DFT results

rev-vdW-DF2 predicts that Pb3Sb2O8 in C2/m (+1.5% biaxial strain in the (001) plane) has a computed bandgap of 1.6 eV. r²SCANh predicts that C9H5N in P-1 has a computed bandgap of 3.7 eV.